First-principles data

crystal  space group  case  theory  remark  substitutional energy [eV]
CrS2  R3m  P_S center (site 1 of 2), 1 in every 32 substituted  r2SCAN-L  doubtful: it includes the strain energy of another functional's geometry  1.51
Y2Rh3Ge  R-3m  Ga_Ge center, 1 in every 4 substituted  hybrid DFT (HSE06)  -  0.24
In7GaP6As2  P3m1  Sn substituting for In (site 7 of 7), 1 in 21  r2SCAN+rVV10+SOC  doubtful  1.15
Rh4SiP  R-3m  Sb_P center, 1 in every 4 substituted  r2SCAN+D3(BJ)-ATM  -  2.14
KPbF2Br  C2/c  Ba_K center, 1 in every 6 substituted  AM05  doubtful: it includes the strain energy of another functional's geometry  -0.38
Cu2CdSiS2Se2  C2  Tl_Cd center, 1 in every 4 substituted  PET-OMat-S+D3(BJ) (machine-learned potential)  -  1.16
spinel Ni2GeO4  -  Bi_Ni center, 1 in every 8 substituted  DFT (r2SCAN)  -  3.64
LaZnIn  P63mc  Cd substituting for In, 1 in 8  hybrid DFT (HSE06)  -  0.85